bare C54-TiSi2(001), surface Ti atom (bonded to 2 H and 7 Si; level with the adsorbate-free surface's top heavy atom) beside intact adsorbed trisilylamine, coverage 0.64 per nm² by RPBE ΔSCF on r2SCAN+rVV10 geometries (remark: its lab check passed, but had no case like this; the thin slab distorts; the surface is metastable, as it has a lower form; its calibration, in a metal, may not carry over; at best metastable, as a reacted form is lower; a bond of the surface opens) -> core-level Ti 2p3/2 binding energy (from the Fermi level, calibrated to one measured line) 453.96 eV
bare TiN(100), surface Ti atom (bonded to 5 N, and to O of the adsorbate; 0.1 Å below the adsorbate-free surface's top heavy atom; one of 2 alike) beside intact adsorbed tBuCOOH, coverage 0.86 per nm² by RPBE ΔSCF on r2SCAN+rVV10 geometries (remark: its lab check passed, but had no case like this; its calibration, in a metal, may not carry over; at best metastable, as a reacted form is lower) -> core-level Ti 2p3/2 binding energy (from the Fermi level, calibrated to one measured line) 454.82 eV